Calculated properties

tetragonal ZrNiSi in I4/mmm, no. 139; PET-OMat-S (machine-learned potential); formation enthalpy: -0.83 eV/atom
In2TeSe in P-3m1, sheet, 1 layer; rev-vdW-DF2; formation enthalpy: -0.32 eV/atom
In3Ti2SnO6 in C2/m; GGA-PBEsol; formation enthalpy: -1.45 eV/atom
Ag3In in Pmmn; OFR2 (remark: doubtful: it includes the strain energy of another functional's geometry); formation enthalpy: -0.06 eV/atom
Cu3In in I4/mmm; DFT-LDA (remark: doubtful: it includes the strain energy of another functional's geometry); formation enthalpy: 0.02 eV/atom
trigonal Ti9Zn3CN2 in P-3m1, no. 164; r²SCAN; formation enthalpy: -0.86 eV/atom
hexagonal ScPd2Ga in P6_3/mmc, no. 194; HSE (remark: doubtful: it includes the strain energy of another functional's geometry); formation enthalpy: -1.01 eV/atom
Zn2Si2P3Sb in C2; optPBE-vdW; formation enthalpy: -0.20 eV/atom
monoclinic Ti2MnTe6 in C2/m, no. 12, isolated sheet, 1 layer; r2SCAN+rVV10; formation enthalpy: -0.59 eV/atom
monoclinic NbMo3S8 in Cm, no. 8, isolated sheet, 1 layer; MACE-MPA-0 (machine-learned potential) (remark: doubtful: it includes the strain energy of another functional's geometry); formation enthalpy: -0.90 eV/atom
monoclinic Ga8N2AsP3Sb2 in C2, no. 5; GGA-PBEsol; formation enthalpy: -0.25 eV/atom
trigonal Li2TeCl6 in P-31m, no. 162, isolated sheet, 1 layer; vdW-DF3-opt1 (remark: doubtful: it includes the strain energy of another functional's geometry); formation enthalpy: -1.30 eV/atom